{"compound": "CoPd2Sc4Zn", "space_group": "R-3m, #166", "system": "neutral cobalt vacancy, 32-atom supercell, elemental reference states", "method": "DFT (LDA)", "remark": "doubtful: it includes the strain energy of another functional's geometry", "defect formation enthalpy ΔHf [eV]": 1.19}
{"compound": "(001)-oriented SeTe surface", "space_group": "P2_12_12_1, #19", "system": "11.0-Å-thick slab", "method": "DFT (PBEsol)", "surface formation energy [J m-2]": 0.19}
{"compound": "Ga2Mg4Sr", "space_group": "Cmmm, #65", "method": "hybrid DFT (HSE06)", "average DOS within approximately ±0.2 eV of the Fermi level [states/eV per atom]": 0.358}
{"compound": "GaIn2Zr", "space_group": "P4/mmm, #123", "system": "substitutional niobium impurity at the zirconium site, sublattice concentration 1/8", "method": "DFT (PBEsol)", "average DOS within approximately ±0.4 eV of the Fermi level [states/eV per atom]": 0.434}
{"compound": "Sc4Co5RhSn4", "space_group": "Pm", "method": "DFT (PBEsol)", "average volume per atom [Å³ per atom]": 16.2}
{"compound": "NbNi9Si2", "space_group": "P4/mmm, #123", "system": "substitutional silver impurity at the nickel site (site 1 of 4), sublattice concentration 1/36", "method": "MS-B86bl", "average DOS within approximately ±0.4 eV of the Fermi level [states/eV per atom]": 0.598}
{"compound": "(001)-oriented Ag2S surface", "space_group": "P2_12_12_1, #19", "system": "7.1-Å-thick slab", "method": "hybrid DFT (HSE06)", "theoretical band-gap energy [eV]": 1.33, "observed": "bulk Ag2S (α, monoclinic): band gap = 1.0 eV (298 K, approximate value)"}
{"compound": "Ba2Bi2Sn", "space_group": "P4/mbm, #127", "system": "neutral hydrogen interstitial, 30-atom supercell, elemental reference states", "method": "BEEF-vdW", "remark": "doubtful: it includes the strain energy of another functional's geometry", "defect formation enthalpy ΔHf [eV]": 0.34}
{"compound": "(100)-oriented Cl6Cs2CuMn surface", "space_group": "I4/mmm, #139", "system": "3.6-Å-thick slab", "method": "PBEsol+SOC", "remark": "doubtful: it includes the strain energy of another functional's geometry", "surface formation energy [J m-2]": 0.15}
{"compound": "LaCu4In", "space_group": "F-43m", "system": "neutral Cu vacancy, 24-atom cell", "method": "DFT (r2SCAN)", "average outward relaxation of the first-neighbor shell around the defect [Å]": 0.075, "largest host-atom relaxation distance [Å]": 0.152}
{"compound": "Hf2S8SnV", "space_group": "P2/m, #10", "system": "two-dimensional structure, 1L", "method": "r2SCAN+D3(BJ)", "IP [eV]": 6.54}
{"compound": "(110)-oriented Co2O7V2 surface", "space_group": "C2/m, #12", "system": "9.8-Å-thick slab", "method": "BEEF-vdW", "magnetization M [Bohr magnetons per atom]": 0.55}
{"compound": "ClFHfO6P2", "space_group": "P3m1, #156", "method": "HSE06+D3", "density [g/cm³]": 3.582, "mean nearest-neighbor separation [Å]": 1.600, "a [Å]": 5.407, "mean F NN distance [Å]": 1.539, "mean Cl NN distance [Å]": 1.977}
{"compound": "FeLa2LiO6", "space_group": "R-3, #148", "system": "neutral interstitial lithium, 40-site supercell", "method": "DFT (r2SCAN)", "remark": "not the ground state", "largest host-atom relaxation distance [Å]": 0.519}
{"compound": "AlGaMg12Zn2", "space_group": "P4/mmm, #123", "method": "DFT (PBEsol)", "theoretical band-gap energy [eV]": 0.00}
{"compound": "As2Ga3Sb", "space_group": "R3, #146", "system": "neutral interstitial antimony, 24-atom supercell, elemental reference states", "method": "AM05", "remark": "doubtful: it includes the strain energy of another functional's geometry", "defect formation enthalpy ΔHf [eV]": 3.35}
{"compound": "RuNiCu8Al2", "space_group": "P3m1", "method": "optB88-vdW", "average DOS within approximately ±0.4 eV of the Fermi level [states/eV per atom]": 0.543}
{"compound": "AgAl5Ti4", "space_group": "P4/mmm, #123", "method": "PET-MAD-S 1.6 (machine-learned potential)", "average volume per atom [Å³ per atom]": 16.1}
{"compound": "Cu2Ge3O8", "space_group": "C2/m", "method": "hybrid DFT (HSE06)", "remark": "not the ground state", "a [Å]": 9.815, "unit-cell edge length b [Å]": 5.627, "lattice constant c [Å]": 4.943, "density [g/cm³]": 5.867, "mean nearest-neighbor separation [Å]": 1.885, "interaxial angle β in the conventional cell [°]": 101.2}
{"compound": "Ga3Sr2", "space_group": "Cmcm, #63", "method": "DFT (PBEsol)", "B0 [GPa]": 39}
{"compound": "GaGeRu4Zn2", "space_group": "P4/mmm, #123", "system": "substitutional aluminum impurity at the germanium site, sublattice concentration 1/4", "method": "rev-vdW-DF2", "remark": "doubtful: it includes the strain energy of another functional's geometry", "substitutional energy [eV]": -0.50}
{"compound": "Rh2Co", "space_group": "P-3m1", "method": "DFT (r2SCAN)", "a [Å]": 2.652, "lattice constant c [Å]": 12.76, "density [g/cm³]": 11.31, "mean nearest-neighbor separation [Å]": 2.567, "minimum distance between any two atoms [Å]": 2.471}
{"compound": "Al2CuPt2Ru3", "space_group": "P4/mmm, #123", "method": "DFT (r2SCAN)", "a [Å]": 2.816, "lattice constant c [Å]": 13.90, "density [g/cm³]": 12.22, "mean nearest-neighbor separation [Å]": 2.607, "mean bond length at the Cu site for 12-fold coordination [Å]": 2.652}
{"compound": "HfNbZn2", "space_group": "P4/mmm, #123", "system": "neutral hafnium vacancy, 32-atom supercell, elemental reference states", "method": "MACE-MPA-0 (machine-learned potential)", "defect formation enthalpy ΔHf [eV]": 2.31}